First-principles data

Pt3Au (Pmmm, #47) was studied in r²SCAN, where its average DOS within approximately ±0.2 eV of the Fermi level equals 1.331 states/eV per atom and its mean carrier speed at the Fermi energy equals 3.168 10⁵ m/s.
Within HSE, a (001) film of ZrTa8Nb2 (about 7 Å thick (on the ordered crystal's own axes), with W for the outermost Ta) is found to have an average DOS within approximately ±0.2 eV of the Fermi level of 0.738 states/eV per atom.
Heusler ScNi2Ga (110) (4.2 Å thick layer) was studied in r2SCAN+rVV10, where its average DOS within approximately ±0.2 eV of the Fermi level equals 0.614 states/eV per atom.
ScNbC2 (11-20) (P63/mmc, #194) (6.4 Å thick layer) was studied in r²SCAN, where its average DOS within approximately ±0.2 eV of the Fermi level equals 0.277 states/eV per atom.
Within r²SCAN, Ti4InSiC2 (P-6m2, #187) is found to have an average DOS within approximately ±0.2 eV of the Fermi level of 0.375 states/eV per atom.
Within HSE, YMnNiGe2 (I-4m2) is found to have an average DOS within approximately ±0.2 eV of the Fermi level of 0.208 states/eV per atom, a spin polarization near EF of 15.49 % and a largest single-site spin moment (m_max) of 3.991 μB.
NbNi (P4/mmm, #123) was studied in GGA-PBEsol, where its average DOS within approximately ±0.2 eV of the Fermi level equals 0.904 states/eV per atom and its mean carrier speed at the Fermi energy equals 4.505 10⁵ m/s.
Zn2InSb2 (10-11) (P-3m1, #164) (13.4 Å thick layer) was studied in GGA-PBEsol, where its average DOS within approximately ±0.2 eV of the Fermi level equals 0.373 states/eV per atom.
Within optB88-vdW, Sc3GeN (P4/mbm, #127) is found to have an average DOS within approximately ±0.2 eV of the Fermi level of 0.852 states/eV per atom.
TaW4 (I4/m, #87) was studied in MGGAC, where its average DOS within approximately ±0.2 eV of the Fermi level equals 0.345 states/eV per atom.
Within rev-vdW-DF2, Mg2Pt3Pd8 (010) (P-1, #2) (17.7 Å thick layer) is found to have an average DOS within approximately ±0.2 eV of the Fermi level of 1.278 states/eV per atom.
Within MS1, the (10-10) surface of SrPd2In (P63/mmc) (11.9 Å film) is found to have an average DOS within approximately ±0.2 eV of the Fermi level of 0.454 states/eV per atom.